First-principles data

## 3C-SiC (space group F-43m), (110) surface, 4.6 Å film, hydrogen-capped
PBE0@PBE results
calculated smallest valence-to-conduction band gap at the same k-point: 4.545 eV
experimental value: bulk SiC (3C, F-43m): smallest direct gap 6.0 eV (298 K)

## ZrGeO4 (space group Cmmm), (010) surface, 10.0 Å film
r2SCAN results
calculated smallest valence-to-conduction band gap at the same k-point: 1.315 eV

## orthorhombic S1 Se2 Zn3 (space group Cmc21), (100) slab, film thickness 17.6 Å
revPBE results
calculated smallest valence-to-conduction band gap at the same k-point: 2.345 eV

## galena (PbS) (space group Fm-3m), (110) surface, 10.6 Å film
HSE06 results
calculated smallest valence-to-conduction band gap at the same k-point: 0.528 eV
experimental value: bulk PbS (rocksalt, Fm-3m): smallest direct gap 0.41 eV (300 K)

## Ga1 N1, (110) surface slab, ca. 8 Å thick
HSE06@PBE results
calculated smallest valence-to-conduction band gap at the same k-point: 2.645 eV

## rhombohedral Al1 B1 N2 (space group R3m), (11-20) slab, film thickness 5.7 Å
PW91 results
calculated smallest valence-to-conduction band gap at the same k-point: 2.892 eV

## monoclinic ordered In0.75Ga0.25Se (space group Pm), atomically thin sheet, 2-layer-thick film
HSE06 results
calculated smallest valence-to-conduction band gap at the same k-point: 1.894 eV

## chalcopyrite GaP0.5As0.5, (110) slab, film thickness 9.8 Å
HSE06@PBE results
calculated smallest valence-to-conduction band gap at the same k-point: 1.853 eV
experimental value: GaP0.5As0.5 (alloy, F-43m): smallest direct gap 2.04 eV (polycrystal, 1e+17 carriers per cm³, 300 K, electroreflectance)

## MgAl2N2 (space group R-3m)
HSE06 results
calculated smallest valence-to-conduction band gap at the same k-point: 2.452 eV

## monoclinic ordered Hf0.5Zr0.5O2 (space group P21/c)
vdW-DF2 results
calculated smallest valence-to-conduction band gap at the same k-point: 3.686 eV

## Bi5SbTe9 (space group Cm), sheet, 2 layers
PBE+D3(BJ) results
calculated smallest valence-to-conduction band gap at the same k-point: 0.540 eV

## tetragonal GeO2, (100) slab, film thickness 6.7 Å
PBE results
calculated smallest valence-to-conduction band gap at the same k-point: 2.178 eV
experimental value: bulk GeO2 (rutile, P42/mnm): optical gap 5.35 eV (direct-allowed transition)

## monoclinic Ga1 In3 Se3 Te1 (space group Cm), atomically thin sheet, 2-layer-thick film
HSE06@PBE results
calculated smallest valence-to-conduction band gap at the same k-point: 1.674 eV

## rhombohedral Ge1 Li2 O6 W1 (space group R-3), (11-20) slab, film thickness 7.6 Å
HSE06@PBE results
calculated smallest valence-to-conduction band gap at the same k-point: 3.733 eV

## orthorhombic Cd2 S2 Se1 Zn1 (space group Imm2), (100) slab, film thickness 6.1 Å
HSE06@PBE results
calculated smallest valence-to-conduction band gap at the same k-point: 2.792 eV

## rhombohedral B2 N1 P1 (space group R3m), (11-20) slab, film thickness 7.2 Å
PBEsol results
remark: doubtful: the gap is so narrow that the bands may be crossed or inverted
calculated smallest valence-to-conduction band gap at the same k-point: 0.725 eV